Simulation summary

Crystal & Symmetry & Case & Functional & Remark & Result \\
\hline
vanadium oxide (VO2) & I4/m, no. 87 & (100)-oriented surface, film thickness 10.0 Å & SOGGA & doubtful: it includes the strain energy of another functional's geometry & surface energy γ 0.51 J/m² \\
cobalt selenide (Co9Se8) & I4/mmm, no. 139 & neutral Se vacancy (5-fold site), simulation box of 34 atoms & PBEsol+DMFT & - & largest screened d-shell local moment in the paramagnetic phase 0.828 μ_B; max. instantaneous d moment 1.609 μ_B \\
chromium phosphide (CrP2) & C2/m, no. 12 & (100)-oriented surface, film thickness 3.5 Å & r²SCAN+rVV10 & - & computed band-gap energy 0.00 eV \\
silver gallium telluride (Ag3GaTe4) & I-42m, no. 121 & neutral Te vacancy, simulation box of 32 atoms & DFT (LDA) & - & near-Fermi-level density of states (DOS, window half-width ≈ 0.4 eV) 0.534 states/eV per atom \\